With SevenNet-0 (machine-learned potential), we obtain for Pb4O2SBr2 (C2/m) a G_VRH of 9.21 GPa, a Hill-averaged Young's modulus of 23.58 GPa, an isotropic Poisson ratio (VRH) of 0.280, a longitudinal wave velocity of the polycrystalline aggregate of 2.048 km s⁻¹, a polycrystalline shear wave velocity of 1.133 km s⁻¹ and a θD from the mean sound velocity of 125.2 K.

Calculations on In2Ga2S3Se3 (R3) with PET-MAD-S 1.6+D3(BJ) (machine-learned potential) yield a G_VRH of 14.46 GPa, a Hill-averaged Young's modulus of 40.72 GPa, an elastic constant C11 of 115.2 GPa, an elastic constant C12 of 76.66 GPa, an elastic constant C13 of 43.90 GPa and an elastic constant C33 of 112.5 GPa.

With MACE-MPA-0+D3(BJ) (machine-learned potential), we obtain for InAlCl6 (C2) a G_VRH of 9.92 GPa, a Hill-averaged Young's modulus of 25.04 GPa and an isotropic Poisson ratio (VRH) of 0.262.

Calculations on ZrCo4Ge6 (I-42m) with SevenNet-l3i5 (machine-learned potential) yield a G_VRH of 37.22 GPa, a Hill-averaged Young's modulus of 101.2 GPa, an elastic constant C11 of 170.5 GPa, an elastic constant C12 of 86.33 GPa, an elastic constant C13 of 93.16 GPa and an elastic constant C33 of 206.4 GPa.

With MACE-MPA-0 (machine-learned potential), we obtain for rock-salt cadmium(II) telluride a G_VRH of 18.98 GPa, a Hill-averaged Young's modulus of 49.82 GPa, an elastic constant C11 of 75.06 GPa, an elastic constant C12 of 28.78 GPa, an elastic constant C44 of 16.63 GPa and an isotropic Poisson ratio (VRH) of 0.312. Experimentally, CdTe (F-43m) has a shear modulus of 14.2 GPa. Experimentally, CdTe (phase not stated) has a Young's modulus of 35.9 GPa (polycrystal, 77 K, hot-pressed Irtran). Experimentally, CdTe (zincblende, F-43m) has a Poisson's ratio of 0.41.

With PET-MAD-S 1.6 (machine-learned potential), we obtain for Li4Al3GaSe8 (I-4m2) a G_VRH of 21.39 GPa, a Hill-averaged Young's modulus of 54.69 GPa, an ω_max(Γ) of the simulation cell of 424.9 cm⁻¹, a ΔE_mix vs. P-4m2 LiGaSe2 and P-4m2 LiAlSe2 of 0.170 meV atom⁻¹, an isotropic Poisson ratio (VRH) of 0.279 and a longitudinal wave velocity of the polycrystalline aggregate of 4.363 km s⁻¹.

Calculations on MgCr5TeSe7 (R3m) with SevenNet-0 (machine-learned potential) yield a G_VRH of 18.67 GPa, a Hill-averaged Young's modulus of 51.07 GPa, an ω_max(Γ) of the simulation cell of 283.2 cm⁻¹, a ΔE_mix vs. F-43m MgCr5Te8 and F-43m MgCr5Se8 of 15.65 meV atom⁻¹, an isotropic Poisson ratio (VRH) of 0.368 and a longitudinal wave velocity of the polycrystalline aggregate of 4.197 km s⁻¹.

With MACE-MPA-0 (machine-learned potential), we obtain for CoRu3Ni4Si4 (Pm) a G_VRH of 91.77 GPa, a Hill-averaged Young's modulus of 241.5 GPa, an ω_max(Γ) of the simulation cell of 374.9 cm⁻¹, a ΔE_mix vs. Pnma CoNiSi and Pnma RuNiSi of 16.16 meV atom⁻¹, an isotropic Poisson ratio (VRH) of 0.316 and a longitudinal wave velocity of the polycrystalline aggregate of 6.386 km s⁻¹.